Calculated properties

With DFT-r2SCAN, we obtain for Ca2La2Pd3 [R-3m] a Bader volume averaged over Ca sites of 16.9 Å³, a Bader volume averaged over La sites of 24.1 Å³ and a Bader volume averaged over Pd sites of 34.3 Å³. With DFT-r2SCAN, we obtain for Ba4Ge5Si2 [P2/m] a Bader volume averaged over Ba sites of 28.3 Å³, a Bader volume averaged over Ge sites of 29.3 Å³ and a Bader volume averaged over Si sites of 25.5 Å³. With DFT-r2SCAN, we obtain for AmBO3 [Pnma] a Bader volume averaged over Am sites of 17.1 Å³, a Bader volume averaged over B sites of 1.5 Å³ and a Bader volume averaged over O sites of 13.2 Å³. With DFT-r2SCAN, we obtain for Ti5VN3 [Cmmm] a Bader volume averaged over Ti sites of 11.9 Å³, a Bader volume averaged over V sites of 13.7 Å³ and a Bader volume averaged over N sites of 11.5 Å³. With r²SCAN+rVV10, we obtain for C8H10CuN4O6 [P-1] a Bader volume averaged over Cu sites of 10.6 Å³, a Bader volume averaged over C sites of 8.1 Å³, a Bader volume averaged over O sites of 16.7 Å³, a Bader volume averaged over N sites of 13.1 Å³ and a Bader volume averaged over H sites of 3.5 Å³. With DFT-r2SCAN, we obtain for ZnSn2F6 [P2_1/c] a Bader volume averaged over Zn sites of 8.4 Å³, a Bader volume averaged over Sn sites of 26.3 Å³ and a Bader volume averaged over F sites of 15.8 Å³. With DFT-r2SCAN, we obtain for Mn2Fe3Ge [I4_1/amd] a Bader volume averaged over Mn sites of 11.5 Å³, a Bader volume averaged over Fe sites of 12.0 Å³ and a Bader volume averaged over Ge sites of 15.1 Å³. Calculations on Rh2Sn [Pnma] with DFT-r2SCAN yield a Bader volume averaged over Rh sites of 16.3 Å³ and a Bader volume averaged over Sn sites of 14.5 Å³.